Simulation summary

InGaZnO4 (amorphous, low density, 4.75 g/cm³), Zn atom (neighbours O at 1.88, 1.98, 2.00 and 2.08 Å; nearest metal Ga at 2.87 Å), non-defective cell, melt-quench realization 7 by HSE06 ΔSCF on r²SCAN geometries (remark: not checked against measurements; a learned potential made the glass) => Zn 2p core-level binding energy shift relative to the Zn average in the defect-free film -0.28 eV
amorphous 2:1:1 indium-gallium-zinc oxide, Zn atom (neighbours O at 1.90, 1.95 and 2.02 Å; H at 1.68 Å; nearest metal Zn at 2.63 Å; 1.68 Å from the defect) at interstitial H (charge -1; as H on metal; nearest metals Zn at 1.7 Å, Zn at 1.7 Å, In at 2.5 Å, Ga at 3.0 Å and Zn at 3.2 Å) by HSE06 ΔSCF on r²SCAN geometries (remark: not checked against measurements; a learned potential made the glass; usually not the lowest form at this charge; without the cell's charged background, about 0.2 eV higher per unit of positive charge) => Zn 2p core-level binding energy shift relative to the Zn average in the defect-free film -0.56 eV
wurtzite ZnO, Au_Zn, charge +1, atom: Zn with 3 O at 1.90 Å, 5.4 Å from the defect by PBEsol ΔSCF on r²SCAN geometries (remark: such values missed their lab check, which had only other elements) => binding-energy shift of the Zn 2p photoemission peak from its position in the defect-free material 1.09 eV
amorphous 4:1:1 indium-gallium-zinc oxide, Zn atom (neighbours O at 1.87, 1.90, 2.00 and 2.11 Å; nearest metal In at 2.90 Å), non-defective cell, melt-quench realization 1 by LAK ΔSCF on r²SCAN geometries (remark: not checked against measurements; a learned potential made the glass) => Zn 2p core-level binding energy shift relative to the Zn average in the defect-free film 0.12 eV